Simulation summary

| Formula | Method | Shortest interatomic distance to Hf at the equilibrium adsorption site (lowest in energy) [angstrom] | Height h at the preferred adsorption site, above the top atom of the clean surface [angstrom] | Adatom spin moment magnitude (Hirshfeld) at the preferred adsorption site [Bohr magnetons] | Relative energy of the hcp site with respect to the fcc site [eV] |
|---|---|---|---|---|---|
| a single Ge adatom on Hf(0001) | PBEsol | 2.68 | 1.94 | 0.00 | -0.160 |